Calculated properties

| Crystal | Space group | System | Theory | Result |
|---|---|---|---|---|
| BiTiRuO₆ | #149 | - | hybrid DFT (HSE06) | calculated band gap 1.46 eV |
| B2 RuGa | Pm-3m | (211) surface | DFT (r2SCAN) | work function 4.61 eV |
| TiNiH₃ | #63 | - | derived from the RPA on the volume (on r²SCAN's orbitals) | density by the RPA 5.19 g/cm³ |
| olivine-type Mn₂SiS₄ | #62 | - | r²SCANh | band gap by r2SCANh 2.38 eV; excess of the least direct gap over the band gap by r2SCANh 0.00 eV |
| Ba₂OI₂ | #72 | - | DFT (r2SCAN) | bulk modulus 25 GPa |
| Ta2CoB2 | Immm | (011) surface | DFT (r2SCAN) | surface energy 3.46 J/m² |
| TiZn2In | P4/mmm | - | DFT (r2SCAN) | bulk modulus 104 GPa |
| TiV₂ | #139 | - | DFT (r2SCAN) | bulk modulus 114 GPa |
| Mo2Mn3Si | P63/mmc | (11-22) surface | DFT (r2SCAN) | work function 4.13 eV |
| BaNdInO₄ | #14 | - | r²SCAN+rVV10 | shear modulus 50 GPa; Young's modulus 130 GPa |
| Mg2Ni7 | C2/m | - | DFT (PBEsol) | bulk modulus 151 GPa |
| r-TiAl₂ | - | - | DFT (r2SCAN) | net magnetic moment 0.00 μB per atom |